At the the study of adsorption in HSE06+D4 (starting from r²SCAN's structures) level, rhombohedral GdLaO2(10-14) (R-3m) shows a HSE06-D4 adsorption energy of CO of -1.19 eV.